Calculated properties

Task: estimate the DFT-PBEsol result for B$_4$CoNi$_7$ (space group Cmm2, orthorhombic).
Answer: wavenumber of the lowest-lying optical phonon at the Brillouin zone centre (negative if imaginary) 126.0 cm⁻¹

Q: What does optB88-vdW give for Co$_2$Pd$_2$Pt$_3$ (space group C2/m, monoclinic) (ferromagnetic)?
A: The density of electronic states g(E) within roughly 0.4 eV on either side of the Fermi level is 1.188 states/eV per atom, the spin polarisation in the vicinity of the Fermi level is -38.84 % and the largest local spin magnetic moment μ$_{spin}$ is 1.941 μB.

Task: estimate the DFT-PBEsol result for a sheet of S$_2$W (in-plane strain: +0.5%, biaxial).
Answer: computed electronic band gap 1.9 eV

Q: What does DFT (r2SCAN) give for CrCo7 (space group P4/mmm) (+3% biaxial strain in the (001) plane, other dimensions held) (remark: doubtful)?
A: The strain energy is 19.72 meV/atom and the half-trace of the in-plane stress tensor (compression negative) is 9.494 GPa.

Q: What does DFT-PBEsol give for In$_4$P$_4$SZn (space group R3m, rhombohedral)?
A: The computed minimum vertical band gap is 0.509 eV.

Q: What does hybrid DFT (HSE06) give for BiEu$_3$Na$_3$Sb$_2$ (space group P$\bar{6}$2m, hexagonal)?
A: The computed electronic band gap is 0.8 eV.

Q: What does r²SCANh give for Al$_8$AsN$_2$P$_3$Sb$_2$ (space group C2, monoclinic) (lattice parameters set to Ga$_8$N$_2$AsP$_3$Sb$_2$ values)?
A: The E$_{onset}$ (α = 10 μm⁻¹) is 2.713 eV, the 589 nm reflectivity is 28.61 %, the index of refraction at 589 nm is 3.300, the optical constant k at λ = 589 nm is 0.003, the index of refraction at 193 nm is 1.949 and the optical constant k at λ = 193 nm is 2.598.

Task: estimate the DFT (LDA) result for cubic Laves phase Mo$_2$Zr.
Answer: density of electronic states g(E) within roughly 0.2 eV on either side of the Fermi level 0.544 states/eV per atom

Task: estimate the r²SCAN+rVV10 result for L12 FeNi$_3$.
Answer: formation energy -0.1 eV atom⁻¹

Task: estimate the hybrid DFT (HSE06) result for CoFe$_2$ (space group Cmcm, orthorhombic).
Answer: density of electronic states g(E) within roughly 0.2 eV on either side of the Fermi level 0.274 states/eV per atom, spin polarisation in the vicinity of the Fermi level -31.62 % and largest local spin magnetic moment μ$_{spin}$ 2.996 μB

Task: estimate the DFT (LDA) result for Al$_2$B$_2$P$_3$Sb (space group R3m, rhombohedral).
Answer: hole conductivity effective mass (directional harmonic mean) 0.302 m_e

Task: estimate the DFT-PBEsol result for Al$_2$Mo (space group P6$_4$22, hexagonal) (remark: without LO-TO splitting).
Answer: highest-frequency Γ mode without LO–TO splitting 366 cm⁻¹